Q: What does GGA-PBE give for Nb₂LiKO₆ in R32?
A: The electron effective mass m* is 0.48 m₀.

Q: What does PET-OMat-S (machine-learned potential) give for PtNiAl3 in P3m1 (-1% biaxial strain in the (11-20) plane)?
A: The average volume per atom is 14.9 Å³ per atom.

Task: estimate the DFT-LDA result for tungstia in Pm-3m (+1.6% biaxial strain in the (110) plane).
Answer: strain energy 9.401 meV per atom and mean in-plane stress (negative in compression) 7.098 GPa

Task: estimate the GGA-PBE result for Pb2ZrTiO6 in Pmm2 (remark: doubtful).
Answer: unit cell dimension c 4.452 angstrom

Q: What does HSE06@PBE give for a sheet of Sn₃BaO₄ (on the lattice of PbSn3O4) (remark: doubtful)?
A: The electron affinity is 1.14 eV.

Task: estimate the GGA-PBEsol result for ordered Ge₀.₂Si₀.₈C in I-4.
Answer: a 6.955 angstrom, unit cell dimension c 4.400 angstrom, volumetric mass density 3.823 g/cm3 and avg. NN distance rNN 1.895 angstrom

Task: estimate the GGA-PBEsol result for Fe6PtNi in P4/mmm (remark: doubtful).
Answer: unit cell dimension c 6.166 angstrom

Task: estimate the r²SCAN result for BiSnCu₂ in P-6m2.
Answer: density of states N(E) averaged over approximately EF ± 0.2 eV 0.377 states/eV per atom

Q: What does r²SCAN give for Cr2Tl in I4/mmm (+3% biaxial strain in the (001) plane)?
A: The density of states N(E) averaged over approximately EF ± 0.2 eV is 0.881 states/eV per atom, the mean Fermi velocity ⟨vF⟩ is 3.202 10⁵ m/s, the strain energy is 19.02 meV per atom and the mean in-plane stress (negative in compression) is 6.771 GPa.

Task: estimate the GGA-PBE result for LaYO3 in P3m1 (-1.2% uniaxial strain along [1-100]).
Answer: strain energy 0.231 meV per atom and σ (uniaxial, tension positive) -0.465 GPa

Q: What does HSE give for KLaTi2O6 in I-42m (+1.5% biaxial strain in the (001) plane)?
A: The computed electronic band gap is 3.36 eV.

Q: What does GGA-PBEsol give for Ti₂SrGeO₆ in P4/mmm?
A: The enthalpy of formation is -2.66 eV atom⁻¹.